First-principles data

When ZrTiO4 (No. 30) is calculated with rigid-ion Morse (force field), the volume is 11.6 Å³ per atom.